Crystal	Space group	System	Theory	Remark	Result
ordered Ca0.5Sr0.5HfO3	P4/mmm	-	SevenNet-0 (machine-learned potential)	-	lowest q = 0 optical phonon frequency ν_opt (minus sign if imaginary) -129.4 cm⁻¹
CdZnO2	P3m1	-2.25% biaxial strain in the (0001) plane	PBEsol	-	lowest q = 0 optical phonon frequency ν_opt (minus sign if imaginary) 56.59 cm⁻¹
Ni2Sb2SrZr	R3m	-	MACE-MPA-0 (machine-learned potential)	-	lowest q = 0 optical phonon frequency ν_opt (minus sign if imaginary) 75.95 cm⁻¹
CaPbSe2	R-3m	-	PBEsol	-	lowest q = 0 optical phonon frequency ν_opt (minus sign if imaginary) 65.42 cm⁻¹
ordered AlAs0.5Sb0.5	P-4m2	biaxially strained by -1% in the (001) plane	MACE-MPA-0 (machine-learned potential)	-	lowest q = 0 optical phonon frequency ν_opt (minus sign if imaginary) 81.53 cm⁻¹
ordered In0.5Al0.5Sb	P3m1	+1.5% uniaxial strain parallel to [11-20]	PBEsol	-	lowest q = 0 optical phonon frequency ν_opt (minus sign if imaginary) 34.77 cm⁻¹
Al2SeS	P-6m2	+0.8% biaxial strain in the (0001) plane	PBE+D3(BJ)	-	lowest q = 0 optical phonon frequency ν_opt (minus sign if imaginary) 26.45 cm⁻¹
ordered Zr0.5Ti0.5N	P-6m2	+1.5% biaxial strain parallel to (0001), zero out-of-plane strain	PBEsol	-	lowest q = 0 optical phonon frequency ν_opt (minus sign if imaginary) 198.8 cm⁻¹
Cd5PbSe6	P-3m1	-	PET-OMAD-S (machine-learned potential)	-	lowest q = 0 optical phonon frequency ν_opt (minus sign if imaginary) 28.70 cm⁻¹
NiS3	Pmmm	-	PET-OMat-S (machine-learned potential)	-	lowest q = 0 optical phonon frequency ν_opt (minus sign if imaginary) 137.6 cm⁻¹
rutile O2V	P42/mnm	-	r2SCAN	doubtful	lowest q = 0 optical phonon frequency ν_opt (minus sign if imaginary) -291.8 cm⁻¹
ordered Ga0.75Al0.25As	Pmm2	biaxially strained by +2% in the (100) plane	GFN1-xTB (tight binding)	-	lowest q = 0 optical phonon frequency ν_opt (minus sign if imaginary) 57.77 cm⁻¹
CoNi2RuSi8	P4/mmm	-	PET-OMat-S (machine-learned potential)	-	lowest q = 0 optical phonon frequency ν_opt (minus sign if imaginary) 145.0 cm⁻¹
Pt3Te2	-	sheet, +1% biaxial strain in its plane	PET-OMat-S (machine-learned potential)	-	lowest q = 0 optical phonon frequency ν_opt (minus sign if imaginary) -29.51 cm⁻¹
AgCuIrRu	P4mm	-	PBEsol	-	lowest q = 0 optical phonon frequency ν_opt (minus sign if imaginary) 96.89 cm⁻¹
half-Heusler HfNiSi	-	+1.5% uniaxial strain parallel to [001]	PBEsol	-	lowest q = 0 optical phonon frequency ν_opt (minus sign if imaginary) 241.8 cm⁻¹
Cu2S4W	-	two-dimensional structure, uniaxial strain ε_yy = +1%, y in-plane and ⊥ shortest lattice vector	PET-OMat-S (machine-learned potential)	-	lowest q = 0 optical phonon frequency ν_opt (minus sign if imaginary) 90.03 cm⁻¹
ordered Re3Sn0.5Ge0.5C	P4/mmm	-	PET-OMat-S (machine-learned potential)	-	lowest q = 0 optical phonon frequency ν_opt (minus sign if imaginary) -131.1 cm⁻¹
GeSe	-	sheet, -2% biaxial strain in its plane	PW91	-	lowest q = 0 optical phonon frequency ν_opt (minus sign if imaginary) 72.57 cm⁻¹
AlGaSe3	C2/m	-	MACE-MPA-0+D3(BJ) (machine-learned potential)	-	lowest q = 0 optical phonon frequency ν_opt (minus sign if imaginary) -52.55 cm⁻¹
LuPt4Zr	F-43m	-	PET-OMat-S (machine-learned potential)	-	lowest q = 0 optical phonon frequency ν_opt (minus sign if imaginary) -57.14 cm⁻¹
ordered In0.75Ga0.25As	R3m	-	r2SCAN	-	lowest q = 0 optical phonon frequency ν_opt (minus sign if imaginary) 37.72 cm⁻¹
low quartz (O2Si)	-	-	rigid-ion Morse (force field)	-	lowest q = 0 optical phonon frequency ν_opt (minus sign if imaginary) 166.2 cm⁻¹
BeZnS2	P3m1	-	PBE	-	lowest q = 0 optical phonon frequency ν_opt (minus sign if imaginary) 110.4 cm⁻¹; mean clamped-ion dielectric constant 5.538
S4SnZr	P2/m	+2% uniaxial strain parallel to [001]	PET-OMAD-S+D3(BJ) (machine-learned potential)	-	lowest q = 0 optical phonon frequency ν_opt (minus sign if imaginary) 56.65 cm⁻¹
3R-AlCuO2	-	-	optB88-vdW	-	lowest q = 0 optical phonon frequency ν_opt (minus sign if imaginary) 158.5 cm⁻¹
Al2NP	Cm	-	PET-OMAD-S (machine-learned potential)	-	lowest q = 0 optical phonon frequency ν_opt (minus sign if imaginary) 106.1 cm⁻¹
α-Ti	P63/mmc	-	GFN1-xTB (tight binding)	-	lowest q = 0 optical phonon frequency ν_opt (minus sign if imaginary) 152.2 cm⁻¹
PbSe3Ti	Amm2	-	MACE-MPA-0 (machine-learned potential)	-	lowest q = 0 optical phonon frequency ν_opt (minus sign if imaginary) -35.48 cm⁻¹
rock salt CNb	-	biaxially strained by +2.4% in the (001) plane	MEAM (force field)	-	lowest q = 0 optical phonon frequency ν_opt (minus sign if imaginary) 496.1 cm⁻¹
ordered In0.5Ga0.5Se0.5Te0.5	P-6m2	4 GPa	PBE+D3(BJ)	-	lowest q = 0 optical phonon frequency ν_opt (minus sign if imaginary) 27.23 cm⁻¹
SrMgH4	Cmc21	-	PBE	-	lowest q = 0 optical phonon frequency ν_opt (minus sign if imaginary) 81.31 cm⁻¹; mean clamped-ion dielectric constant 4.122; n_avg (long-wavelength limit, mean over directions) 2.030